* La3CS2 (C2/c): r2SCAN (remark: metallic, and in good metals electrons carry most of the heat) bulk modulus divided by modulus of rigidity 1.77, longitudinal speed of sound 5.09 km s⁻¹, transverse acoustic velocity 2.89 km s⁻¹, average elastic wave velocity v_m 3.21 km s⁻¹, Debye temperature 330 K, minimum phonon thermal conductivity 0.72 W/mK
* C18H18Bi2Br6S4 (P-1): r2SCAN+rVV10 rigidity modulus 6.7 GPa, modulus of elasticity in tension 16.8 GPa, Poisson's ratio 0.26, mass per unit volume 3.00 g/cc, bulk modulus under hydrostatic loading 10.6 GPa, universal elastic anisotropy index 3.8
* β-BeO2H2: r2SCAN mean net atomic charge of Be from Bader analysis 1.76 e, mean net atomic charge of O from Bader analysis -1.49 e, mean net atomic charge of H from Bader analysis 0.61 e
* CuNiLa (Pmma): r2SCAN R at λ = 450 nm 53 %, R at λ = 550 nm 55 %, R at λ = 633 nm 60 %, R at λ = 650 nm 60 %
* Cu4Au2Al (Cmmm): r2SCAN intraband plasma frequency 6.45 eV, v_F,rms 8.37 ×10⁵ m/s, figure of merit ρ_0λ 10.6 ×10⁻¹⁶ Ω m², minimum plasma frequency 5.69 eV, ω_p,max 7.16 eV, ρλ product along the best axis 8.97 ×10⁻¹⁶ Ω m²
* GaFeNiO4 (P4122): r2SCAN+U occupation n_4p per Ga atom 0.7, Ga 4p-band center vs. VBM (occupied states) -4.30 eV, occupation n_2p per O atom 5.1, O 2p-band center vs. VBM (occupied states) -3.21 eV
* Li4SeO5 (C2/c): r2SCAN conduction-band density-of-states effective mass 0.77 m₀, effective density of states in the conduction band at 300 K 1.7e+19 cm⁻³, energy separation to the next conduction band 0.90 eV, hole effective mass m_h* 2.7 m₀, hole density-of-states effective mass 4.8 m₀, effective density of states for holes at T = 300 K 2.6e+20 cm⁻³
* hexagonal TcBaO3: r2SCAN Néel point 806 K, magnetic ordering temperature in the mean-field approximation 1230 K, paramagnetic Curie temperature θ_p -1090 K, magnon bandwidth W 298 meV, spin-wave velocity along the fastest direction 96 km s⁻¹